Crystal, Case, Method, Remark, Slab HOMO energy vs. vacuum before the reaction step [eV], pre-reaction lowest unoccupied energy level of the slab with respect to vacuum [eV], "E_HOMO − E_vac of the slab (after the step, any gaseous product desorbed) [eV]"
"bare (0001) surface of α-quartz SiO2, capped by siloxane (Si–O–Si) bridges", "etch step (*O)2SiF2 + HF(g) + H2O(g) → (*O)SiF3 + *OH + H2O(g) (HF breaking the Si-O back bond, with H2O as the proton's relay; once the site has reacted with 2 HF), 1.44 nm² cell", r2SCAN+rVV10, one edge is a state of the slab's back, -8.85, -2.51, -8.64